Calculated properties

formula	space group	case	theory	remark	result
gaseous CClBrI⁺	-	singlet, cation of: bromochloroiodomethyl radical	ωB97X-D3(BJ)	-	harmonic vibrational wavenumber (mode 1 of 6, in increasing order) 168 cm^-1; harmonic vibrational wavenumber (mode 2 of 6, in increasing order) 220 cm^-1; harmonic vibrational wavenumber (mode 3 of 6, in increasing order) 378 cm^-1; harmonic vibrational wavenumber (mode 4 of 6, in increasing order) 438 cm^-1; harmonic vibrational wavenumber (mode 5 of 6, in increasing order) 899 cm^-1; harmonic vibrational wavenumber (mode 6 of 6, in increasing order) 1012 cm^-1
[Sb(OH)₅(H₂O)] dissolved in water	-	octahedral coordination, spin singlet	B3LYP-D4/C-PCM with no outer waters	-	length of the shortest Sb–OH bond 1.984 Å; longest Sb–OH bond length 2.001 Å; Sb–OH₂ distance 2.286 Å
acetylacetone dissociation (Hacac* → acac* + H*) on Rh(211)	-	Hacac: acetylacetone (enol), acac: acetylacetonate	r²SCAN+rVV10//rev-vdW-DF2	the same calculation in rev-vdW-DF2 missed its lab check; the slab's lower magnetic state isn't used	intrinsic activation energy of the surface step, from the adsorbed reactant 0.74 eV; transition-state energy referenced to the vapor-phase reactant -1.69 eV
diamond cubic elemental silicon	Fd3̄m	silver substitutional, charge -2, spin 1/2, about C1 symmetry, nucleus: Si with 4 Si at 2.36 to 2.37 Å, 3.85 Å from the atom with the most spin	DD-PBE0 on HSE06 geometries	the isotropic part lacks core polarization	²⁹Si Fermi contact term -31.2 MHz; ²⁹Si anisotropic hyperfine parameter b (with A∥ = a + 2b) -3.93 MHz
gas-phase reaction CoCl2(C2H4) → CoCl2 + C2H4	-	-	PBE0-D3(BJ)	-	r(Co-C), leaving ligand, reactant geometry 2.244 Å; total Wiberg-Mayer bond order to the leaving ligand 0.46; net Bader charge on the leaving group in the reactant 0.10 e; electronic dissociation energy to unrelaxed fragments 92 kJ mol⁻¹
amorphous HfO₂ surface bearing 6.7 OH groups per nm²	-	reaction O-[C4H12NSi]* + HfCpCl3 → O-Hf(C5H5)Cl2* + [C4H12NSi]Cl (HfCpCl3 = trichloro(cyclopentadienyl)hafnium) at a full inhibitor layer of bis(dimethylamino)dimethylsilane (bound by SiMe2(NMe2)2 + H* → SiC4H12N* + C2H7N; 1.7 per nm²), less one molecule per cell,, 1.19 nm² of surface per supercell	HSE06-D3(BJ)//r²SCAN+rVV10	not checked against measurements; one patch of a glass that a learned potential made	apparent activation energy relative to the separated reactants 0.99 eV; activation energy from the adsorbed state 2.63 eV; final-state energy with products adsorbed, relative to reactants at infinite separation -0.73 eV; reaction energy from the separated reactants to the separated products 0.26 eV
cubic boron nitride	-	tantalum substituting for boron, net charge +2 e	PBEsol (partly with r²SCAN force constants) + T-matrix	not checked against measurements; the defect's scattering is probably a little low; a weak resonance can come from the cell's size; from a small supercell, whose images affect the defect strongly	resonant frequency of phonon–defect scattering 3.7 THz
amorphous InGaZnO4 of low density (5.53 g/cm³)	-	H atom (of a hydroxyl; nearest O at 0.996 and 1.62 Å; its O has In at 2.09 Å (which has 5 O), In at 2.14 Å (6 O), In at 2.52 Å (7 O)) at interstitial H (charge +1; as a hydroxyl; nearest metals Zn at 2.5 Å, In at 2.6 Å, In at 2.6 Å, In at 2.7 Å and Ga at 2.9 Å)	LAK on r²SCAN geometries	such values missed their lab check, which had only other elements; a learned potential made the glass	²H C_Q 0.196 MHz; quadrupolar asymmetry parameter η_Q 0.03
HgSnSr	P6₃mc	r2SCAN-optimized geometry	DFT (r2SCAN)	its Fermi surface is small, so slight doping could change this greatly	ballistic conductance per unit area across the (0001) plane 0.0396 ×10¹⁵ S/m²; ballistic conductance per unit area across the (101̄0) plane 0.0524 ×10¹⁵ S/m²; ballistic conductance per unit area across the (112̄0) plane 0.0521 ×10¹⁵ S/m²; ballistic conductance per unit area across the (101̄1) plane 0.0499 ×10¹⁵ S/m²
amorphous SiO₂ surface bearing 4.1 OH groups per nm²	-	reaction AsH3 → AsH2* + H* (with the H going to the surface's O, opening one of the surface's Si-O bonds), supercell area 1.45 nm², p_gas = 10 Pa	transition-state theory on HSE06-D3(BJ)//r²SCAN+rVV10	r2SCAN+rVV10 missed its lab check on sticking probabilities; one patch of a glass that a learned potential made; the slab has a lower form	Arrhenius activation energy of the reaction from the adsorbed state at 250 °C 2.19 eV; log k (base 10, k in s⁻¹) for the surface reaction from the adsorbed state at 250 °C -9.0; base-10 logarithm of the reverse rate coefficient in s⁻¹ at 250 °C 2.4; log10 of the site-normalized forward reaction rate in s⁻¹ at 250 °C, treating the reaction as irreversible -15.3
gaseous InF3(thf)	-	thf: tetrahydrofuran	PBE0-D3(BJ)	-	closest In-F separation between the central atom and its ligands 1.937 Å; longest indium-fluorine distance from centre to ligand 1.949 Å; coordination bond length In-O, central atom to ligand 2.200 Å; IAO charge on the central In 1.63 e; central-atom In charge from Bader charge analysis 2.09 e
the aqueous cleavage of the Sn-O bond of Sn(OH)3-OSn(OH)3 (a cluster model of SnO2) by water	-	4 further explicit waters, in pure water, hydrolysis	ωB97M-V/C-PCM//B3LYP-D4	this method missed its lab check; includes the metal's uptake of water; the metal may hold too few waters; forms with a further bridge, which can be much lower, were left out	relative Gibbs energy of the pre-reactive complex (25 °C, separated reactants as zero) -80.5 kJ mol⁻¹; Gibbs energy of activation Δ‡G from separated reactants (tin–oxygen bond cleavage, T = 25 °C) -36.1 kJ mol⁻¹; free energy of the product complex with respect to the isolated reactants at 25 °C -51.3 kJ mol⁻¹